Simulation summary

PBE predicts that a neutral As antisite on the Ga site (site 4 of 5) in Ga₅PAs₄ (space group No. 8) (30-atom host supercell) has an average displacement of first-nearest-neighbor atoms away from the defect site of 0.120 angstrom and a maximum change in position of a host atom of 0.153 angstrom.
PBE gives the neutral Ag vacancy (site 2 of 2) in Ag₂AlGaTe₄ (space group No. 82) (32-atom host supercell) an average displacement of first-nearest-neighbor atoms away from the defect site of -0.197 angstrom and a maximum change in position of a host atom of 0.214 angstrom.